[r²SCAN] Mg5Rh4Hg2 (space group I4/mmm): volume per atom = 16.3 Å^3/atom
[r²SCAN] La9B3C6I5 (space group Pmmn): volume per atom = 24.4 Å^3/atom
[r²SCAN+D4] LaGeSe3 (space group P21/c): volume per atom = 25.2 Å^3/atom
[r²SCAN] HfBeGe (space group P63/mmc): volume per atom = 14.6 Å^3/atom
[GGA-PBEsol] CuZr4Sn3Te4 (space group P-42m): volume per atom = 22.6 Å^3/atom
[r²SCAN+rVV10] BeAl2SiO6 (space group C2): volume per atom = 8.5 Å^3/atom
[r²SCAN+rVV10] Ba3VSe5 (space group I4/mcm): volume per atom = 30.0 Å^3/atom
[r²SCAN+rVV10] Na2LuBiTe4 (space group P2/m): volume per atom = 31.2 Å^3/atom
[r²SCAN] Sc3AsTe (space group Pnma): volume per atom = 22.1 Å^3/atom
[r²SCAN+rVV10] InGaI3 (space group R-3): volume per atom = 40.3 Å^3/atom
[r²SCAN] Zr3Ti4Al13 (space group P4/mmm): volume per atom = 16.7 Å^3/atom
[r²SCAN] Sr3O2F2 (space group R-3m): volume per atom = 16.8 Å^3/atom
[r²SCAN+rVV10] W10Mo5Tc3SnBi (space group Amm2), non-spin-polarized: volume per atom = 16.6 Å^3/atom
[r²SCANh] Sr32Ge7RuN32 (space group C2): volume per atom = 18.1 Å^3/atom
[r²SCAN] CaTh(PO4)2 (space group P21): volume per atom = 12.1 Å^3/atom
[r²SCAN+rVV10] ordered RuSe1.5S0.5 (space group P21): volume per atom = 16.9 Å^3/atom
[HSE] La3ThW6O24 (space group P-1): volume per atom = 15.0 Å^3/atom
[r²SCAN] ordered GaTe0.5Se0.5 (space group R3m): volume per atom = 28.7 Å^3/atom
[r²SCAN] BaSc2TeSe2S (space group Cmcm): volume per atom = 26.7 Å^3/atom
[r²SCAN] NiCr3Ru4(BO3)8 (space group P-1): volume per atom = 8.9 Å^3/atom
[r²SCAN+rVV10] NdCuTe2 (space group P21/c): volume per atom = 26.8 Å^3/atom
[r²SCAN+rVV10] Ni2SnI6 (space group R3m): volume per atom = 33.0 Å^3/atom
[r²SCAN] Y3NiSb3 (space group P4/nmm): volume per atom = 26.1 Å^3/atom
[r²SCAN+rVV10] CsY3Sc2Zr3N9 (space group P3m1): volume per atom = 13.8 Å^3/atom